PBEsol on HSE06 geometries run on beta-Si3N4, silicon-on-nitrogen antisite defect (SiN), charge 0, spin 1/2, on the N site with 3 Si at a mean 1.73 Å, about C3h symmetry, nucleus: N with 3 Si at 1.76 Å, 2.83 Å from the atom with the most spin, mean of 2 alike (remark: this charge is never the stable one) finished: isotropic ¹⁴N hyperfine coupling a = 20.4 MHz, axial ¹⁴N hyperfine coupling b (A∥ = a + 2b) = 4.55 MHz, quadrupole coupling eQVzz/h of ¹⁴N = -2.00 MHz, net spin on the atom (in its Voronoi cell) = 0.100 electrons